Calculated properties

Formula, System, Method, Nearest-neighbor O-Se distance (charge state +1) [Å]
ZnSe, oxygen interstitial defect, DFT-HSE06, 1.74